First-principles data

Within RPBE + dilute-defect thermodynamics, Ru2Si (Pnma) (0.2 at.% excess Ru) (remark: the same calculation in r2SCAN missed its lab check on diffusion in compounds; a lower path may exist) is found to have a total effective activation energy Q_b for diffusion parallel to the b axis by the Ru antisite/vacancy defect pair at 300 °C, sum of formation and migration terms of 4.71 eV, a total effective activation energy Q_b for diffusion parallel to the b axis by the Si antisite/vacancy defect pair at 300 °C, sum of formation and migration terms of 4.66 eV, an effective diffusion activation energy parallel to b at 300 °C, divacancy mechanism, including formation and migration terms of 4.77 eV and a Q_eff for Si interstitial-mediated diffusion, ∥ b, 300 °C (E_f + E_m) of 4.23 eV.